Calculated properties

[r2SCAN] a-Fe₀.₆₄Ni₀.₁₈B₀.₁P₀.₀₈ (remark: a learned potential made the glass): harmonic heat capacity at 500 K = 0.477 J/(g K), harmonic heat capacity at 600 K = 0.484 J/(g K)
[r2SCAN] a-Fe₀.₇₁W₀.₁₅B₀.₁₄ (remark: a learned potential made the glass): harmonic heat capacity at 500 K = 0.346 J/(g K), harmonic heat capacity at 600 K = 0.351 J/(g K)
[r2SCAN+rVV10] amorphous Hf85Ba15 oxide (remark: a learned potential made the glass): harmonic heat capacity at 100 K = 0.124 J/(g K), harmonic heat capacity at 150 K = 0.177 J/(g K), harmonic heat capacity at 200 K = 0.219 J/(g K), harmonic heat capacity at 250 K = 0.250 J/(g K), harmonic heat capacity at 300 K = 0.273 J/(g K), harmonic heat capacity at 400 K = 0.301 J/(g K)
[r2SCAN] a-Co₀.₈B₀.₁₁Si₀.₀₉ (remark: a learned potential made the glass; some cells are partly ordered): harmonic heat capacity at 500 K = 0.468 J/(g K), harmonic heat capacity at 600 K = 0.474 J/(g K)
[r2SCAN+rVV10] amorphous Si95Sr5 oxynitride with 93% N (remark: a learned potential made the glass): harmonic heat capacity at 100 K = 0.165 J/(g K), harmonic heat capacity at 150 K = 0.306 J/(g K), harmonic heat capacity at 200 K = 0.438 J/(g K), harmonic heat capacity at 250 K = 0.555 J/(g K), harmonic heat capacity at 300 K = 0.655 J/(g K), harmonic heat capacity at 400 K = 0.804 J/(g K)
[r2SCAN+rVV10] amorphous As40Ge20Se40 (remark: a learned potential made the glass): harmonic heat capacity at 100 K = 0.219 J/(g K), harmonic heat capacity at 150 K = 0.267 J/(g K), harmonic heat capacity at 200 K = 0.290 J/(g K), harmonic heat capacity at 250 K = 0.303 J/(g K), harmonic heat capacity at 300 K = 0.310 J/(g K), harmonic heat capacity at 400 K = 0.317 J/(g K)
[r2SCAN+rVV10] non-crystalline As₀.₂₈Ge₀.₂₈Te₀.₂₃Se₀.₂₁ (remark: a learned potential made the glass): harmonic heat capacity at 500 K = 0.281 J/(g K), harmonic heat capacity at 600 K = 0.282 J/(g K)
[r2SCAN+rVV10] amorphous B80N20 at 2.949 g/cm³ (remark: a learned potential made the glass; the glass is under strong stress): harmonic heat capacity at 100 K = 0.106 J/(g K), harmonic heat capacity at 150 K = 0.283 J/(g K), harmonic heat capacity at 200 K = 0.502 J/(g K), harmonic heat capacity at 250 K = 0.727 J/(g K), harmonic heat capacity at 300 K = 0.935 J/(g K), harmonic heat capacity at 400 K = 1.27 J/(g K)
[r2SCAN+rVV10] non-crystalline Al₀.₆₇Si₀.₁₇La₀.₁₆O₁.₅₉ (remark: a learned potential made the glass): harmonic heat capacity at 500 K = 0.765 J/(g K), harmonic heat capacity at 600 K = 0.804 J/(g K)
[r2SCAN+rVV10] amorphous Ge15S50Se35 (remark: a learned potential made the glass): harmonic heat capacity at 500 K = 0.440 J/(g K), harmonic heat capacity at 600 K = 0.445 J/(g K)
[r2SCAN+rVV10] non-crystalline Si₀.₅K₀.₂₅P₀.₂₅O₁.₇₅ (remark: a learned potential made the glass): harmonic heat capacity at 500 K = 0.924 J/(g K), harmonic heat capacity at 600 K = 0.978 J/(g K)
[r2SCAN+rVV10] non-crystalline Ti₀.₅Hf₀.₂₅La₀.₂₅O₁.₈₈ (remark: a learned potential made the glass): harmonic heat capacity at 100 K = 0.169 J/(g K), harmonic heat capacity at 150 K = 0.255 J/(g K), harmonic heat capacity at 200 K = 0.322 J/(g K), harmonic heat capacity at 250 K = 0.372 J/(g K), harmonic heat capacity at 300 K = 0.408 J/(g K), harmonic heat capacity at 400 K = 0.454 J/(g K)
[r2SCAN+rVV10] non-crystalline Zr₀.₉La₀.₁O₁.₉₅ (remark: a learned potential made the glass): harmonic heat capacity at 500 K = 0.521 J/(g K), harmonic heat capacity at 600 K = 0.537 J/(g K)
[r2SCAN+rVV10] non-crystalline Si₀.₅₅P₀.₃K₀.₁₅O₁.₉₃ (remark: a learned potential made the glass; the cells have voids): harmonic heat capacity at 100 K = 0.296 J/(g K), harmonic heat capacity at 150 K = 0.435 J/(g K), harmonic heat capacity at 200 K = 0.550 J/(g K), harmonic heat capacity at 250 K = 0.647 J/(g K), harmonic heat capacity at 300 K = 0.728 J/(g K), harmonic heat capacity at 400 K = 0.853 J/(g K)
[r2SCAN+rVV10] an amorphous solid of 31.2% In2O3, 31.2% Ga2O3, 37.5% ZnO by moles (remark: a learned potential made the glass): harmonic heat capacity at 100 K = 0.192 J/(g K), harmonic heat capacity at 150 K = 0.278 J/(g K), harmonic heat capacity at 200 K = 0.343 J/(g K), harmonic heat capacity at 250 K = 0.392 J/(g K), harmonic heat capacity at 300 K = 0.427 J/(g K), harmonic heat capacity at 400 K = 0.471 J/(g K)
[r2SCAN+rVV10] non-crystalline Si₀.₄₇Te₀.₂₇Se₀.₂₆ (remark: a learned potential made the glass): harmonic heat capacity at 100 K = 0.201 J/(g K), harmonic heat capacity at 150 K = 0.253 J/(g K), harmonic heat capacity at 200 K = 0.288 J/(g K), harmonic heat capacity at 250 K = 0.310 J/(g K), harmonic heat capacity at 300 K = 0.324 J/(g K), harmonic heat capacity at 400 K = 0.341 J/(g K)
[r2SCAN+rVV10] amorphous Sn74Si10Al9W7 oxide (remark: a learned potential made the glass): harmonic heat capacity at 100 K = 0.162 J/(g K), harmonic heat capacity at 150 K = 0.243 J/(g K), harmonic heat capacity at 200 K = 0.307 J/(g K), harmonic heat capacity at 250 K = 0.357 J/(g K), harmonic heat capacity at 300 K = 0.395 J/(g K), harmonic heat capacity at 400 K = 0.445 J/(g K)
[r2SCAN+rVV10] non-crystalline Hf₀.₄₉Ti₀.₂₉Al₀.₂₂O₁.₈₉ (remark: a learned potential made the glass): harmonic heat capacity at 100 K = 0.141 J/(g K), harmonic heat capacity at 150 K = 0.222 J/(g K), harmonic heat capacity at 200 K = 0.289 J/(g K), harmonic heat capacity at 250 K = 0.341 J/(g K), harmonic heat capacity at 300 K = 0.379 J/(g K), harmonic heat capacity at 400 K = 0.430 J/(g K)
[r2SCAN+rVV10] amorphous Ti49Ta31Al20 oxide (remark: a learned potential made the glass): harmonic heat capacity at 500 K = 0.561 J/(g K), harmonic heat capacity at 600 K = 0.584 J/(g K)
[r2SCAN+rVV10] amorphous Si72Y28 oxynitride with 23% N (remark: a learned potential made the glass): harmonic heat capacity at 100 K = 0.212 J/(g K), harmonic heat capacity at 150 K = 0.335 J/(g K), harmonic heat capacity at 200 K = 0.438 J/(g K), harmonic heat capacity at 250 K = 0.522 J/(g K), harmonic heat capacity at 300 K = 0.592 J/(g K), harmonic heat capacity at 400 K = 0.694 J/(g K)
[r2SCAN+rVV10] non-crystalline La₀.₄₄Ta₀.₂₅Si₀.₂₁Hf₀.₁O₁.₉ (remark: a learned potential made the glass): harmonic heat capacity at 500 K = 0.397 J/(g K), harmonic heat capacity at 600 K = 0.412 J/(g K)
[r2SCAN] a-Ni₀.₅Si₀.₃₂Co₀.₁₈ (remark: a learned potential made the glass; some cells are partly ordered): harmonic heat capacity at 100 K = 0.242 J/(g K), harmonic heat capacity at 150 K = 0.341 J/(g K), harmonic heat capacity at 200 K = 0.398 J/(g K), harmonic heat capacity at 250 K = 0.432 J/(g K), harmonic heat capacity at 300 K = 0.453 J/(g K), harmonic heat capacity at 400 K = 0.476 J/(g K)
[r2SCAN] amorphous Fe67B28C5 (remark: a learned potential made the glass): harmonic heat capacity at 100 K = 0.225 J/(g K), harmonic heat capacity at 150 K = 0.335 J/(g K), harmonic heat capacity at 200 K = 0.409 J/(g K), harmonic heat capacity at 250 K = 0.459 J/(g K), harmonic heat capacity at 300 K = 0.494 J/(g K), harmonic heat capacity at 400 K = 0.536 J/(g K)
[r2SCAN+rVV10] non-crystalline Ti₀.₄₇Si₀.₃₁Nb₀.₂₂O₂.₁₁ (remark: a learned potential made the glass): harmonic heat capacity at 100 K = 0.236 J/(g K), harmonic heat capacity at 150 K = 0.369 J/(g K), harmonic heat capacity at 200 K = 0.475 J/(g K), harmonic heat capacity at 250 K = 0.559 J/(g K), harmonic heat capacity at 300 K = 0.624 J/(g K), harmonic heat capacity at 400 K = 0.714 J/(g K)
[r2SCAN+rVV10] non-crystalline Hf₀.₅₉Al₀.₁₈Zr₀.₁₈Ti₀.₀₅O₁.₉₁ (remark: a learned potential made the glass): harmonic heat capacity at 500 K = 0.402 J/(g K), harmonic heat capacity at 600 K = 0.417 J/(g K)
[r2SCAN+rVV10] non-crystalline In₀.₆₆Hf₀.₂₈Zn₀.₀₆O₁.₆₁ (remark: a learned potential made the glass): harmonic heat capacity at 100 K = 0.150 J/(g K), harmonic heat capacity at 150 K = 0.216 J/(g K), harmonic heat capacity at 200 K = 0.267 J/(g K), harmonic heat capacity at 250 K = 0.304 J/(g K), harmonic heat capacity at 300 K = 0.330 J/(g K), harmonic heat capacity at 400 K = 0.362 J/(g K)
[r2SCAN+rVV10] non-crystalline Sb-S-Se (25 at.% S and 25 at.% Se, balance Sb) (remark: a learned potential made the glass): harmonic heat capacity at 500 K = 0.276 J/(g K), harmonic heat capacity at 600 K = 0.278 J/(g K)
[r2SCAN+rVV10] non-crystalline Zr₀.₅₈Ti₀.₃Si₀.₁₂Ox (remark: a learned potential made the glass): harmonic heat capacity at 500 K = 0.637 J/(g K), harmonic heat capacity at 600 K = 0.662 J/(g K)
[r2SCAN] non-crystalline Cu₀.₆₈N₀.₃₂ (remark: a learned potential made the glass): harmonic heat capacity at 500 K = 0.483 J/(g K), harmonic heat capacity at 600 K = 0.494 J/(g K)
[r2SCAN+rVV10] non-crystalline Se₀.₄₇Te₀.₃₉Ge₀.₁₄ (remark: a learned potential made the glass): harmonic heat capacity at 500 K = 0.253 J/(g K), harmonic heat capacity at 600 K = 0.254 J/(g K)
[r2SCAN+rVV10] non-crystalline Zr₀.₇₆La₀.₁₆Hf₀.₀₈O₁.₉₂ (remark: a learned potential made the glass): harmonic heat capacity at 100 K = 0.167 J/(g K), harmonic heat capacity at 150 K = 0.258 J/(g K), harmonic heat capacity at 200 K = 0.327 J/(g K), harmonic heat capacity at 250 K = 0.377 J/(g K), harmonic heat capacity at 300 K = 0.412 J/(g K), harmonic heat capacity at 400 K = 0.457 J/(g K)
[r2SCAN+rVV10] amorphous Al51Si39K10 oxide (remark: a learned potential made the glass): harmonic heat capacity at 500 K = 0.972 J/(g K), harmonic heat capacity at 600 K = 1.03 J/(g K)